First-principles data

Bi3TeS2 (P-3m1, no. 164) / r2SCAN+D4 / K0: 32 GPa